At the r²SCANh level, Cu2CdIn2Se5 (Cm) shows a theoretical bandgap of 0.49 eV.

According to HSE06, LiBiBr4 (P2/c) has a theoretical bandgap of 3.53 eV.

At the HSE06 level, Na3AlAs2 (Ibam) shows a theoretical bandgap of 1.72 eV.

At the HSEsol level, Si2BP (I-42d) shows a theoretical bandgap of 0.85 eV.